Relaxed structures from a DFT study of Al on Zn's site next to a vacancy of S in ZnS (F-43m)

They can include metastable forms and reference structures, such as a clean host or a free molecule. Learned potentials proposed many of the starting structures, and made any amorphous part.

A periodic cell (AlS127Zn127, charge +3), relaxed in DD-r2SCAN (18.4% exact exchange):
255
Lattice="-10.7866 10.7866 10.7866 10.7866 -10.7866 10.7866 10.7866 10.7866 -10.7866" pbc="T T T"
Zn 11.123 7.731 -7.731
Zn 7.73 11.123 -7.731
S 9.404 6.715 -6.715
S 14.826 6.745 -6.745
S 6.715 9.405 -6.715
S 6.745 14.826 -6.745
Zn 5.391 5.392 -5.392
Zn 10.788 5.341 -5.341
Zn 8.092 8.093 -5.329
Zn 5.34 10.788 -5.341
Zn 10.78 10.78 -5.321
S 4.042 4.043 -4.043
S 9.421 4.028 -4.028
S 14.832 4.046 -4.046
S 6.735 6.735 -4.037
S 12.131 6.742 -4.049
S 4.028 9.422 -4.028
S 9.436 9.437 -4.02
S 6.742 12.131 -4.049
S 4.045 14.832 -4.046
Zn 5.419 2.713 -2.713
Zn 10.787 2.686 -2.686
Zn 16.165 2.699 -2.699
Zn 2.712 5.42 -2.713
Zn 8.088 5.392 -2.682
Zn 13.485 5.389 -2.691
Zn 5.392 8.089 -2.682
Zn 10.795 8.08 -2.669
Zn 2.685 10.787 -2.686
Zn 8.079 10.796 -2.669
Zn 5.389 13.486 -2.691
Zn 2.698 16.166 -2.699
S 14.824 1.352 -1.352
S 12.131 4.048 -1.353
S 4.047 12.131 -1.353
S 1.351 14.825 -1.352
S 4.053 1.347 -1.347
S 9.437 1.344 -1.344
S 6.739 4.043 -1.339
S 1.347 4.053 -1.347
S 4.042 6.74 -1.339
S 9.435 6.739 -1.344
S 1.344 9.438 -1.344
S 6.739 9.436 -1.344
Al 0.406 0.406 -0.406
Zn 5.445 0.009 -0.009
Zn 10.784 -0.002 0.002
Zn 16.107 -0.006 0.007
Zn 8.103 2.7 0.001
Zn 13.464 2.7 -0.003
Zn 2.796 2.797 -0.048
Zn 0.008 5.445 -0.009
Zn 5.411 5.411 0.001
Zn 10.786 5.392 0.003
Zn 2.699 8.104 0.001
Zn 8.091 8.091 0.003
Zn -0.003 10.785 0.002
Zn 5.392 10.787 0.003
Zn 10.784 10.785 0.002
Zn 2.7 13.464 -0.003
Zn -0.007 16.108 0.007
S 4.083 -1.346 1.347
S 9.439 -1.349 1.349
S 1.342 1.343 1.332
S 12.132 1.351 1.348
S 17.509 1.357 1.325
S 9.441 4.046 1.35
S -1.347 4.084 1.347
S 14.82 4.057 1.333
S 12.134 6.744 1.344
S -1.349 9.44 1.349
S 4.046 9.442 1.35
S 9.438 9.438 1.347
S 1.351 12.132 1.348
S 6.743 12.135 1.344
S 4.056 14.821 1.333
S 1.357 17.509 1.325
S 14.806 -1.35 1.35
S 6.75 1.353 1.352
S 4.059 4.06 1.37
S 6.745 6.746 1.355
S 1.352 6.751 1.352
S -1.351 14.806 1.35
Zn 5.434 -2.717 2.717
Zn 10.783 -2.695 2.695
Zn 16.115 -2.694 2.694
Zn 2.783 -0.058 2.725
Zn 8.103 -0.002 2.698
Zn 13.455 0.009 2.707
Zn 5.418 2.696 2.704
Zn 10.785 2.7 2.698
Zn 16.124 2.745 2.707
Zn -0.059 2.783 2.725
Zn -2.717 5.435 2.717
Zn 2.696 5.419 2.704
Zn 8.093 5.39 2.691
Zn 13.473 5.403 2.693
Zn -0.003 8.103 2.698
Zn 5.389 8.094 2.691
Zn 10.784 8.088 2.683
Zn -2.696 10.783 2.695
Zn 2.699 10.785 2.698
Zn 8.088 10.785 2.683
Zn 0.009 13.456 2.707
Zn 5.402 13.474 2.694
Zn -2.694 16.116 2.694
Zn 2.745 16.125 2.707
S 9.431 -4.041 4.041
S 12.13 -1.351 4.048
S 6.745 -1.342 4.048
S 9.443 1.348 4.043
S 14.835 1.344 4.044
S 4.037 1.354 4.038
S 1.353 4.038 4.038
S 6.746 4.048 4.05
S 12.141 4.046 4.044
S -1.343 6.745 4.048
S 4.048 6.746 4.05
S 9.444 6.738 4.041
S -4.041 9.432 4.041
S 1.348 9.443 4.043
S 6.738 9.444 4.041
S -1.351 12.131 4.048
S 4.046 12.142 4.044
S 1.344 14.835 4.044
S 14.823 -4.051 4.051
S 1.357 -1.325 4.064
S -1.325 1.357 4.064
S -4.052 14.824 4.051
Zn 5.398 -5.397 5.397
Zn 10.785 -5.375 5.376
Zn 2.745 -2.707 5.448
Zn 8.095 -2.693 5.397
Zn 13.468 -2.698 5.395
Zn 5.406 0.005 5.397
Zn 10.783 0 5.394
Zn -2.707 2.746 5.448
Zn 2.698 2.699 5.408
Zn 8.093 2.687 5.384
Zn 13.477 2.699 5.397
Zn -5.398 5.398 5.397
Zn 0.004 5.407 5.397
Zn 5.389 5.389 5.389
Zn 10.791 5.389 5.38
Zn -2.694 8.095 5.397
Zn 2.687 8.093 5.384
Zn 8.069 8.07 5.352
Zn 13.482 8.083 5.368
Zn -5.376 10.786 5.375
Zn 0 10.784 5.394
Zn 5.389 10.791 5.38
Zn -2.698 13.468 5.395
Zn 2.699 13.478 5.397
Zn 8.083 13.483 5.368
S 9.416 -6.727 6.727
S 6.736 -4.041 6.739
S 12.126 -4.047 6.744
S 9.437 -1.345 6.741
S 12.139 1.344 6.739
S 1.351 1.352 6.749
S 6.742 1.355 6.741
S 4.045 4.046 6.741
S 9.454 4.034 6.73
S -4.041 6.737 6.738
S 1.354 6.743 6.741
S 6.745 6.745 6.747
S 12.14 6.748 6.749
S -6.727 9.416 6.727
S -1.346 9.437 6.741
S 9.44 9.44 6.703
S 4.034 9.454 6.73
S -4.048 12.126 6.744
S 1.344 12.14 6.739
S 6.748 12.14 6.749
S 4.056 -1.332 6.753
S -1.333 4.057 6.753
Zn 10.834 -7.99 7.99
Zn 8.079 5.338 8.041
Zn 5.338 8.08 8.041
Zn 10.728 8.061 8.004
Zn 8.061 10.728 8.003
Zn -7.99 10.835 7.99
Zn 8.083 -5.368 8.09
Zn 5.402 -2.693 8.1
Zn 10.785 -2.683 8.087
Zn 2.7 0.003 8.109
Zn 8.089 -0.001 8.087
Zn 0.002 2.7 8.109
Zn 5.389 2.691 8.088
Zn 10.789 2.678 8.086
Zn -2.694 5.403 8.1
Zn 2.691 5.389 8.088
Zn -5.369 8.083 8.09
Zn -0.002 8.089 8.087
Zn -2.683 10.786 8.087
Zn 2.677 10.789 8.086
S 9.454 -9.444 9.444
S 6.748 -6.749 9.433
S 4.046 -4.044 9.432
S 9.434 -4.036 9.434
S 1.351 -1.347 9.441
S 6.743 -1.343 9.439
S 9.439 1.345 9.435
S -1.348 1.351 9.441
S 4.047 1.353 9.442
S -4.044 4.046 9.432
S 1.352 4.048 9.442
S 6.742 4.049 9.442
S -6.749 6.748 9.433
S -1.344 6.744 9.439
S 4.048 6.742 9.442
S 9.461 6.723 9.429
S -4.036 9.435 9.434
S 1.345 9.439 9.435
S -9.444 9.455 9.444
S 6.722 9.462 9.429
Zn 7.73 7.731 10.45
Zn 8.061 -8.003 10.845
Zn 5.389 -5.38 10.782
Zn 2.699 -2.697 10.788
Zn 8.088 -2.683 10.789
Zn 5.392 -0.003 10.787
Zn -2.698 2.7 10.788
Zn 2.685 2.686 10.786
Zn 8.079 2.669 10.777
Zn 5.34 5.341 10.785
Zn -5.38 5.389 10.782
Zn -0.003 5.392 10.787
Zn -8.004 8.061 10.845
Zn -2.684 8.088 10.789
Zn 2.669 8.08 10.777
S 6.738 -4.041 12.129
S 4.046 -1.349 12.132
S 1.344 1.344 12.136
S 6.739 1.344 12.137
S -1.35 4.046 12.132
S -4.042 6.738 12.129
S 1.344 6.739 12.137
S 4.028 4.028 12.151
S 6.715 6.715 12.169
Zn 5.389 -2.691 13.48
Zn 2.699 -0.001 13.47
Zn -0.002 2.7 13.47
Zn 5.392 2.682 13.484
Zn -2.692 5.39 13.48
Zn 2.681 5.392 13.484
S 4.048 -4.05 14.827
S 1.352 -1.352 14.823
S 4.042 1.34 14.834
S -1.353 1.353 14.823
S -4.05 4.048 14.827
S 1.339 4.043 14.834
Zn 0.008 0.009 16.128
Zn 2.712 2.713 16.154
S 1.347 1.347 17.52

A periodic cell (AlS127Zn127, charge +1), relaxed in DD-r2SCAN (18.4% exact exchange):
255
Lattice="-10.7866 10.7866 10.7866 10.7866 -10.7866 10.7866 10.7866 10.7866 -10.7866" pbc="T T T"
S 9.427 9.42 -9.414
Zn 10.817 8.079 -8.055
Zn 8.085 10.801 -8.08
S 9.44 6.743 -6.736
S 6.758 9.45 -6.735
Zn 10.793 5.396 -5.384
Zn 8.095 8.087 -5.383
Zn 5.395 10.792 -5.386
Zn 10.797 10.753 -5.358
S 12.141 6.762 -4.054
S 6.761 12.139 -4.052
S 9.44 4.045 -4.043
S 14.841 4.054 -4.039
S 6.741 6.741 -4.042
S 4.047 9.439 -4.043
S 9.43 9.439 -4.027
S 4.051 14.835 -4.042
Zn 10.788 2.696 -2.694
Zn 16.188 2.705 -2.686
Zn 8.095 5.394 -2.697
Zn 13.485 5.405 -2.701
Zn 5.395 8.093 -2.697
Zn 10.793 8.087 -2.686
Zn 2.695 10.787 -2.695
Zn 8.087 10.792 -2.678
Zn 5.401 13.486 -2.695
Zn 2.704 16.184 -2.686
S 12.137 4.05 -1.353
S 4.048 12.135 -1.352
S 14.836 1.351 -1.349
S 6.737 4.04 -1.349
S 4.041 6.736 -1.348
S 9.437 6.739 -1.344
S 6.736 9.437 -1.341
S 1.35 14.833 -1.349
Zn 2.939 2.921 -0.222
Zn 16.174 0 -0.002
Zn 8.092 2.69 0.002
Zn 13.479 2.698 -0.003
Zn 0.015 5.367 0.038
Zn 5.423 5.42 -0.005
Zn 10.787 5.388 0.001
Zn 2.696 8.095 -0.002
Zn 8.094 8.093 0.002
Zn 5.388 10.788 0.005
Zn 2.7 13.484 -0.001
Zn 0.006 16.178 0.002
Zn 5.362 -0.021 0.053
S 9.432 -1.343 1.349
S 6.735 1.35 1.35
S 12.134 1.347 1.345
S 9.437 4.039 1.349
S 14.836 4.039 1.347
S 12.137 6.734 1.349
S -1.343 9.434 1.347
S 1.349 12.135 1.345
S -1.343 14.832 1.349
S 4.039 14.837 1.349
S 1.346 17.534 1.35
S 14.835 -1.343 1.353
S 3.864 -1.168 1.406
S 17.533 1.346 1.356
S -1.157 3.853 1.434
S 4.063 4.056 1.373
S 1.35 6.736 1.356
S 6.746 6.746 1.359
S 4.039 9.434 1.353
S 9.437 9.437 1.354
S 6.733 12.137 1.352
Zn 2.279 0.417 2.588
Al 0.318 2.378 2.644
Zn 10.78 -2.689 2.697
Zn 16.183 -2.686 2.702
Zn 5.281 -2.585 2.677
Zn 8.087 0.002 2.702
Zn 13.479 0.004 2.699
Zn 5.404 2.665 2.732
Zn 10.785 2.689 2.699
Zn 16.168 2.693 2.701
Zn -2.618 5.314 2.71
Zn 2.682 5.398 2.707
Zn 8.094 5.384 2.701
Zn 13.483 5.386 2.696
Zn 0.003 8.101 2.701
Zn 5.382 8.086 2.702
Zn 10.787 8.081 2.692
Zn -2.69 10.786 2.696
Zn 2.692 10.791 2.699
Zn 8.08 10.784 2.693
Zn 0.007 13.484 2.699
Zn 5.385 13.489 2.697
Zn -2.688 16.175 2.701
Zn 2.694 16.182 2.702
S 4.028 -4.018 4.037
S 9.422 -4.032 4.04
S 14.835 -4.038 4.047
S 1.341 -1.289 4.014
S 6.714 -1.332 4.037
S 12.131 -1.345 4.047
S -1.281 1.373 4.019
S 3.985 1.355 4.014
S -4.028 4.028 4.04
S 1.323 3.977 4.019
S 12.137 4.038 4.044
S -1.332 6.724 4.04
S 9.439 6.737 4.046
S -4.033 9.423 4.038
S 6.734 9.434 4.047
S 12.141 9.43 4.036
S -1.342 12.132 4.044
S 4.041 12.138 4.047
S 9.43 12.139 4.036
S -4.041 14.83 4.046
S 9.436 1.346 4.051
S 14.832 1.347 4.051
S 6.739 4.043 4.051
S 4.033 6.725 4.052
S 1.349 9.438 4.051
S 1.35 14.834 4.051
Zn 5.382 -5.371 5.385
Zn 2.685 -2.654 5.369
Zn 8.067 -2.685 5.385
Zn 13.483 -2.688 5.389
Zn 5.35 0.011 5.369
Zn 10.781 -0.005 5.402
Zn -2.681 2.713 5.401
Zn 2.73 2.686 5.429
Zn 8.087 2.689 5.402
Zn 13.482 2.698 5.402
Zn -5.384 5.389 5.393
Zn -0.017 5.377 5.401
Zn 5.396 5.387 5.404
Zn 10.786 5.382 5.389
Zn -2.693 8.08 5.393
Zn 2.691 8.088 5.401
Zn 8.085 8.083 5.386
Zn -0.002 10.787 5.402
Zn 5.384 10.786 5.389
Zn 10.779 10.778 5.361
Zn -2.686 13.484 5.389
Zn 2.701 13.488 5.402
Zn -5.387 16.184 5.386
S 6.742 -4.046 6.747
S 12.124 -4.041 6.733
S 9.429 -1.359 6.747
S 4.038 -1.342 6.746
S 6.721 1.342 6.733
S 12.133 1.346 6.745
S 9.437 4.043 6.744
S -4.044 6.74 6.746
S 1.344 6.722 6.735
S 6.742 6.742 6.745
S 12.146 6.733 6.73
S -1.352 9.431 6.745
S 4.044 9.436 6.743
S 9.44 9.438 6.734
S -4.037 12.123 6.73
S 1.35 12.136 6.745
S 6.737 12.145 6.733
S 1.346 1.35 6.757
S -1.344 4.04 6.759
S 4.044 4.053 6.76
Zn 8.091 -5.395 8.092
Zn 13.491 -5.368 8.054
Zn 5.391 -2.694 8.09
Zn 10.777 -2.705 8.101
Zn 2.698 -0.002 8.106
Zn 8.078 -0.002 8.086
Zn 0.004 2.692 8.115
Zn 5.396 2.69 8.1
Zn 10.786 2.695 8.092
Zn -2.702 5.398 8.105
Zn 2.691 5.396 8.109
Zn 8.089 5.388 8.09
Zn -5.394 8.09 8.098
Zn -0.004 8.082 8.091
Zn 5.389 8.087 8.09
Zn 10.784 8.061 8.056
Zn -2.702 10.779 8.101
Zn 2.696 10.787 8.092
Zn 8.064 10.779 8.054
Zn -5.365 13.485 8.056
S 12.125 -6.749 9.419
S 4.059 -4.054 9.446
S 6.75 -1.363 9.446
S 12.131 -1.354 9.438
S 9.433 1.345 9.433
S 6.743 4.046 9.442
S -4.054 4.055 9.449
S 4.046 6.746 9.445
S 9.442 6.745 9.437
S -1.359 6.75 9.449
S 1.348 9.434 9.435
S 6.747 9.442 9.439
S -6.736 12.116 9.415
S -1.35 12.133 9.437
S 6.781 -6.759 9.467
S 9.455 -4.085 9.467
S 1.351 -1.352 9.451
S 4.049 1.345 9.451
S -1.353 1.351 9.456
S 1.345 4.049 9.456
S -6.756 6.768 9.456
S -4.072 9.452 9.456
Zn 10.562 10.544 10.565
Zn 8.115 -8.106 10.824
Zn 5.407 -5.403 10.793
Zn 2.706 -2.705 10.792
Zn 8.099 -2.711 10.793
Zn 0.001 -0.002 10.796
Zn 5.401 -0.01 10.792
Zn 10.784 0.003 10.783
Zn -2.705 2.706 10.798
Zn 2.698 2.695 10.796
Zn 8.094 2.695 10.788
Zn -5.402 5.412 10.797
Zn -0.01 5.401 10.798
Zn 5.389 5.388 10.788
Zn -8.069 8.12 10.839
Zn -2.716 8.098 10.797
Zn 2.695 8.095 10.792
Zn 8.063 8.059 10.782
Zn -0.002 10.783 10.785
S 6.806 -4.11 12.148
S 4.069 -1.373 12.141
S 1.348 1.348 12.143
S 6.748 1.345 12.135
S 4.046 4.046 12.141
S -1.373 4.069 12.145
S 1.346 6.749 12.139
S 6.737 6.737 12.146
S -4.11 6.806 12.152
Zn 5.431 -2.735 13.474
Zn 2.708 -0.012 13.473
Zn -0.011 2.707 13.474
Zn 5.402 2.696 13.478
Zn -2.74 5.436 13.474
Zn 2.699 5.403 13.48
S 4.059 -4.058 14.824
S 4.053 1.342 14.822
S -4.058 4.061 14.827
S 1.344 4.053 14.823
Zn 2.705 2.704 16.148
Zn 2.707 -2.705 16.163
Zn 5.401 -0.011 16.163
Zn -2.706 2.708 16.161
Zn -0.011 5.402 16.161
S 4.049 -1.353 17.52
S 1.35 1.346 17.492
S -1.35 4.046 17.521
S 4.045 4.042 17.52
Zn 2.69 0.006 18.825
Zn 0.01 2.686 18.82
S 1.367 -1.355 20.201
S -1.342 1.358 20.206

A periodic cell (AlS127Zn127, charge -1), relaxed in DD-r2SCAN (18.4% exact exchange):
255
Lattice="-10.7866 10.7866 10.7866 10.7866 -10.7866 10.7866 10.7866 10.7866 -10.7866" pbc="T T T"
Zn 10.269 8.522 -8.021
Zn 8.521 10.269 -8.021
S 9.414 6.721 -6.674
S 14.802 6.756 -6.742
S 6.72 9.415 -6.674
S 12.103 9.429 -6.696
S 9.428 12.103 -6.696
S 6.756 14.803 -6.742
Zn 5.4 5.4 -5.397
Zn 10.773 5.4 -5.373
Zn 16.155 5.404 -5.405
Zn 8.056 8.056 -5.353
Zn 13.457 8.098 -5.381
Zn 5.399 10.774 -5.373
Zn 8.097 13.457 -5.381
Zn 5.403 16.155 -5.405
S 9.439 4.031 -4.013
S 14.831 4.044 -4.043
S 6.716 6.716 -3.988
S 12.136 6.734 -4.014
S 4.03 9.439 -4.013
S 9.431 9.432 -4.017
S 6.733 12.137 -4.014
S 4.043 14.832 -4.043
Zn 5.388 2.698 -2.699
Zn 10.796 2.684 -2.683
Zn 2.697 5.389 -2.699
Zn 8.086 5.377 -2.67
Zn 13.486 5.386 -2.683
Zn 5.377 8.086 -2.67
Zn 10.78 8.089 -2.682
Zn 2.684 10.796 -2.683
Zn 8.089 10.781 -2.682
Zn 5.386 13.487 -2.683
S 6.728 4.024 -1.327
S 12.152 4.024 -1.33
S 17.552 4.003 -1.341
S 4.024 6.729 -1.327
S 9.439 6.729 -1.326
S 6.729 9.439 -1.326
S 4.023 12.153 -1.33
S 4.002 17.553 -1.341
Zn 16.264 -0.006 0.03
Zn 2.583 2.584 -0.013
Zn 18.861 2.62 0.039
Zn 8.086 2.675 0.008
Zn 13.516 2.672 0.008
Zn 5.342 5.342 0.013
Zn 10.796 5.376 0.007
Zn 16.2 5.355 0.006
Zn 2.675 8.086 0.008
Zn 8.072 8.073 0.008
Zn 5.375 10.796 0.007
Zn 2.671 13.517 0.008
Zn 5.354 16.2 0.006
Zn -0.007 16.265 0.03
Zn 2.62 18.861 0.039
S 1.124 1.125 1.216
S 9.436 -1.346 1.348
S 3.962 3.963 1.328
S 6.709 6.71 1.343
S -1.347 9.437 1.348
S 9.433 9.433 1.346
S 14.864 -1.352 1.351
S 17.714 1.165 1.421
S 6.727 1.332 1.35
S 12.149 1.33 1.35
S 9.437 4.027 1.35
S 14.901 3.974 1.366
S 1.331 6.727 1.35
S 12.16 6.713 1.353
S 4.027 9.438 1.35
S 1.33 12.149 1.35
S 6.713 12.16 1.353
S -1.352 14.864 1.351
S 3.973 14.901 1.366
S 1.164 17.715 1.421
Zn 5.364 -2.686 2.7
Zn 10.798 -2.686 2.694
Zn 2.597 -0.061 2.684
Zn 8.084 -0.006 2.702
Zn 13.516 -0.018 2.695
Zn -0.061 2.598 2.684
Zn 16.309 2.564 2.669
Zn 5.355 2.669 2.691
Zn 10.795 2.677 2.691
Zn 13.528 5.343 2.68
Zn -2.686 5.365 2.7
Zn 2.668 5.356 2.691
Zn 8.075 5.374 2.689
Zn -0.006 8.084 2.702
Zn 5.374 8.076 2.689
Zn 10.793 8.074 2.68
Zn -2.686 10.799 2.694
Zn 2.676 10.796 2.691
Zn 8.073 10.794 2.68
Zn -0.019 13.517 2.695
Zn 5.343 13.529 2.68
Zn 2.563 16.309 2.669
S 9.432 -4.029 4.034
S 14.853 -4.034 4.037
S 6.725 -1.346 4.049
S 3.983 1.319 4.009
S 9.435 1.345 4.047
S 14.855 1.336 4.046
S 1.318 3.983 4.009
S 6.717 4.025 4.028
S 12.146 4.029 4.032
S -1.346 6.725 4.049
S 4.024 6.717 4.028
S 9.433 6.73 4.024
S -4.029 9.433 4.034
S 1.344 9.435 4.047
S 6.73 9.434 4.024
S 4.028 12.147 4.032
S -4.034 14.853 4.037
S 1.336 14.855 4.046
S 12.143 -1.345 4.051
S -1.345 12.144 4.051
Zn 8.079 -2.694 5.395
Zn 13.506 -2.696 5.39
Zn 0.015 0.016 5.434
Zn 5.355 0.003 5.384
Zn 10.793 0.004 5.397
Zn 2.681 2.682 5.395
Zn 8.081 2.699 5.392
Zn 13.502 2.686 5.382
Zn 0.002 5.356 5.384
Zn 5.389 5.389 5.388
Zn 10.787 5.379 5.37
Zn -2.695 8.079 5.395
Zn 2.699 8.082 5.392
Zn 8.088 8.089 5.374
Zn 0.003 10.794 5.397
Zn 5.378 10.787 5.37
Zn 10.784 10.785 5.36
Zn -2.697 13.507 5.39
Zn 2.685 13.502 5.382
S 6.735 -4.054 6.742
S 12.139 -4.045 6.737
S 9.434 -1.346 6.739
S 6.722 1.352 6.732
S 12.133 1.362 6.746
S 4.04 4.04 6.733
S 9.429 4.057 6.733
S -4.054 6.736 6.742
S 1.351 6.722 6.732
S 6.742 6.743 6.721
S 12.154 6.731 6.695
S -1.347 9.434 6.739
S 4.057 9.43 6.733
S 9.442 9.443 6.709
S -4.046 12.139 6.737
S 1.362 12.134 6.746
S 6.731 12.154 6.695
S 4.043 -1.351 6.761
S 1.359 1.36 6.79
S -1.352 4.043 6.761
Zn 10.794 8.054 8.038
Zn 8.054 10.795 8.038
Zn 8.085 -5.411 8.089
Zn 5.395 -2.702 8.098
Zn 10.785 -2.699 8.084
Zn 2.708 0.003 8.118
Zn 8.082 0.011 8.082
Zn 0.002 2.709 8.118
Zn 5.403 2.721 8.101
Zn 10.783 2.723 8.093
Zn -2.702 5.396 8.098
Zn 2.721 5.404 8.101
Zn 8.1 5.432 8.107
Zn 13.472 5.392 8.088
Zn -5.411 8.085 8.089
Zn 0.01 8.083 8.082
Zn 5.432 8.101 8.107
Zn -2.699 10.785 8.084
Zn 2.723 10.783 8.093
Zn 5.391 13.472 8.088
S 12.126 -6.751 9.432
S 9.436 -4.054 9.429
S 6.749 -1.349 9.439
S 12.12 -1.348 9.444
S 9.432 1.36 9.43
S 6.751 4.074 9.441
S -1.349 6.75 9.439
S 4.074 6.751 9.441
S 9.452 6.785 9.425
S -4.055 9.437 9.429
S 1.359 9.433 9.43
S 6.784 9.453 9.425
S -6.752 12.126 9.432
S -1.348 12.12 9.444
S 4.065 -4.066 9.454
S 1.356 -1.354 9.458
S -1.355 1.356 9.458
S 4.063 1.362 9.452
S -4.067 4.065 9.454
S 1.361 4.063 9.452
S 12.111 4.081 9.454
S 4.081 12.112 9.454
Al 10.498 10.499 10.602
Zn 8.725 8.726 10.674
Zn 10.77 -5.409 10.785
Zn 2.71 -2.71 10.792
Zn 8.096 -2.702 10.785
Zn 0.005 0.006 10.793
Zn 5.412 0.01 10.791
Zn 10.775 0.013 10.785
Zn -2.711 2.711 10.792
Zn 2.737 2.738 10.797
Zn 8.105 2.733 10.786
Zn 0.009 5.412 10.791
Zn 5.519 5.52 10.838
Zn -2.702 8.096 10.785
Zn 2.732 8.105 10.786
Zn -5.41 10.771 10.785
Zn 0.013 10.775 10.785
S 9.438 -6.772 12.126
S 6.76 -4.064 12.131
S 4.062 -1.352 12.131
S 1.367 1.368 12.125
S 6.759 1.362 12.131
S -1.352 4.062 12.131
S 4.101 4.101 12.117
S -4.064 6.76 12.131
S 1.361 6.76 12.131
S 6.905 6.906 12.07
S -6.773 9.438 12.126
Zn 5.413 -2.707 13.471
Zn 2.71 0.007 13.466
Zn 0.007 2.71 13.466
Zn 5.414 2.729 13.471
Zn -2.708 5.413 13.471
Zn 2.729 5.414 13.471
Zn 8.072 5.482 13.462
Zn 5.482 8.072 13.461
S 4.066 -4.063 14.811
S 1.356 -1.35 14.804
S -1.35 1.356 14.804
S 4.063 1.358 14.806
S -4.064 4.066 14.811
S 1.358 4.063 14.806
Zn 2.711 -2.705 16.14
Zn -2.706 2.711 16.14
Zn 2.713 2.713 16.141
Zn 5.412 0.008 16.154
Zn 0.008 5.413 16.154
S 4.061 -1.353 17.487
S 1.359 1.36 17.476
S 4.042 4.043 17.523
S -1.353 4.062 17.487
Zn 2.737 0.03 18.806
Zn 0.03 2.737 18.806
S 1.381 -1.32 20.137
S -1.321 1.382 20.137
